{"formula": "CuIn2PSe2", "sg": "I-4m2", "xc": "HSE06 hybrid DFT", "heat of formation [eV/atom]": -0.51}
{"formula": "Al3 Fe1 Mn2", "sg": "P4/mmm", "xc": "r2SCAN meta-GGA", "heat of formation [eV/atom]": -0.28}
{"formula": "H1 Sc1 Sn1", "sg": "P-6m2", "xc": "r2SCAN meta-GGA", "heat of formation [eV/atom]": -0.62}
{"formula": "Ga4 La1 Nd3 O12", "sg": "Pm", "xc": "r2SCAN meta-GGA", "heat of formation [eV/atom]": -2.94}